Simulation summary

DFT-LDA gives CoAgAl₂ in #123 (under uniaxial strain of +2% in the [001] direction) a net magnetization of 0.08 μ_B/atom. DFT-LDA predicts that MnFe₃ in #12 (under uniaxial strain of +0.75% in the [100] direction) has an atomic volume of 9.8 A^3/atom. PBE+D3(BJ) gives Hf₄ZrS₂Se₈ in #164 (P = 3 GPa) an atomic volume of 22.1 A^3/atom. rSCAN gives SnSb in #187 (remark: doubtful: it includes the strain energy of another functional's geometry) a formation energy from the elements of 0.29 eV/atom. rev-vdW-DF2 gives Ge₂SbGaTe₅ in #156 ((0001) biaxial strain, ε = -1.6%) a (0001) out-of-plane strain of 1.739 %. DFT (PBEsol) predicts that TaWC₂ in #12 (sheared by +3% between the [001] and [010] axes) has a calculated bandgap energy of 0.00 eV. DFT (PBEsol) predicts that ZnOsAs2 in R3m has a calculated bandgap energy of 0.00 eV. MACE-MPA-0+D3(BJ) (machine-learned potential) gives InAl₂Sb₃ in #156 (P = 1.5 GPa) (remark: without LO-TO splitting) a highest phonon wavenumber at q = 0 (without LO–TO splitting) of 315 1/cm.